Computed values

| compound | space group | functional | result |
|---|---|---|---|
| ordered Ga0.25Al0.75Sb0.75As0.25 | R3m | PBEsol | elastic Debye temperature 290.2 K |
| ordered Zr0.5Ti0.5C | P-3m1 | HSE06 | volume 11 Å³ per atom |
| AgTi4SnC2 | P-6m2 | r²SCAN+rVV10 | energy of formation -0.7 eV per atom |
| GaAl2BN4 | I-4 | PBEsol | mean electron mass 0.47 electron masses |
| MoIr | Amm2 | vdW-DF-cx | density of states within about 0.2 eV of the Fermi level 0.759 states/eV per atom |
| ordered AlP0.5As0.25Sb0.25 | P3m1 | PBEsol | hole mass (harmonic mean over directions) 0.275 m_e; shear modulus (Hill average) 37.22 GPa; Young's modulus (Hill average) 95.25 GPa; elastic constant C11 127.2 GPa; elastic constant C12 49.19 GPa |
| In2AlGaS4 | I-42m | r²SCAN+SOC | volume 23 Å³ per atom |
| BeCd4Te5 | I-4 | PET-OMat-S (machine-learned potential) | shear modulus (Hill average) 16.54 GPa; Young's modulus (Hill average) 43.36 GPa; elastic constant C11 55.93 GPa; elastic constant C12 26.71 GPa; elastic constant C13 31.39 GPa; elastic constant C33 53.81 GPa |
| ZnHgSSe | Cc | LDA | energy of formation -0.5 eV per atom |
| LaInSi2 | P-3m1 | PBEsol | volume 23 Å³ per atom |
| ordered CdSe0.25S0.5Te0.25 | Cm | HISS | volume 28 Å³ per atom |
| Hf3Rh6Zn2Ga | Immm | MACE-MPA-0 (machine-learned potential) | volume 15 Å³ per atom |